Q: What does PBEsol give for CrFeIr6 (P4/mmm) (1 + 1 superlattice)?
A: The density of states N(E) averaged over approximately EF ± 0.4 eV is 0.953 states/eV per atom, the spin polarization near EF is 7.06 %, the maximum local spin moment is 2.634 μB and the M_orb for the most magnetic atomic species is 0.122 μB.

Task: estimate the r2SCAN result for NiAs-type scandium monotelluride.
Answer: density of states N(E) averaged over approximately EF ± 0.4 eV 0.755 states/eV per atom

Q: What does r2SCAN+SOC give for monoclinic ordered LaPd2SbAs0.5P0.5 (P21/m, #11) (2/2 SL)?
A: The density of states N(E) averaged over approximately EF ± 0.4 eV is 0.367 states/eV per atom.

Q: What does r2SCAN give for monoclinic ordered HfTaIn0.5Ga0.5 (P2/c, #13) (2/2 SL)?
A: The density of states N(E) averaged over approximately EF ± 0.4 eV is 0.620 states/eV per atom.

Q: What does TM give for orthorhombic TaAl2 intermetallic (Pnma, #62)?
A: The density of states N(E) averaged over approximately EF ± 0.4 eV is 0.395 states/eV per atom.

Q: What does LAK give for rhombohedral Au5Sn intermetallic (R32, #155)?
A: The density of states N(E) averaged over approximately EF ± 0.4 eV is 0.272 states/eV per atom.

Q: What does WC give for trigonal Ti4Sn2CP (P-3m1, #164) (1/1 SL)?
A: The density of states N(E) averaged over approximately EF ± 0.4 eV is 0.605 states/eV per atom.

Task: estimate the r2SCAN result for tetragonal TiRu intermetallic (P4/nmm, #129).
Answer: density of states N(E) averaged over approximately EF ± 0.4 eV 0.773 states/eV per atom

Task: estimate the r2SCAN result for orthorhombic ordered Hf0.25Zr0.25Ti0.5Ge2 (Pmm2, #25) (2/2 SL) (remark: doubtful: the k-mesh, or the interpolation on it, may be too coarse).
Answer: density of states N(E) averaged over approximately EF ± 0.4 eV 0.314 states/eV per atom

Task: estimate the PBEsol result for orthorhombic Pd2AlCu intermetallic (Pmma, #51) (4/4 SL).
Answer: density of states N(E) averaged over approximately EF ± 0.4 eV 0.374 states/eV per atom

Q: What does WC give for cubic dipalladium silicide (Pd2Si) (Fm-3m, #225)?
A: The density of states N(E) averaged over approximately EF ± 0.4 eV is 0.480 states/eV per atom.

Task: estimate the HSE06 result for Ca2SnPbAsP (P4mm) (1 + 1 superlattice).
Answer: density of states N(E) averaged over approximately EF ± 0.4 eV 0.191 states/eV per atom, G_Hill 25.42 GPa, Young's modulus E in the Hill approximation 64.20 GPa, elastic constant C11 77.24 GPa, elastic constant C12 50.93 GPa and elastic constant C13 17.03 GPa

Task: estimate the PBEsol result for Gd2B3C2 (Cmmm).
Answer: density of states N(E) averaged over approximately EF ± 0.4 eV 0.315 states/eV per atom, spin polarization near EF -5.98 % and maximum local spin moment 6.860 μB

Task: estimate the rev-vdW-DF2 result for hexagonal titanium disulphide (TiS2) (P63/mmc, #194).
Answer: density of states N(E) averaged over approximately EF ± 0.4 eV 0.490 states/eV per atom

Task: estimate the PBEsol result for α-MnSe (Fm-3m) (remark: not the ground state).
Answer: density of states N(E) averaged over approximately EF ± 0.4 eV 0.642 states/eV per atom, spin polarization near EF -28.54 % and maximum local spin moment 4.041 μB

Task: estimate the WC result for orthorhombic RhSnPb intermetallic (Cmce, #64) (1/1 SL).
Answer: density of states N(E) averaged over approximately EF ± 0.4 eV 0.478 states/eV per atom